- Sb2TeSe2 (space group C2/m, no. 12): BEEF-vdW bulk modulus 15 GPa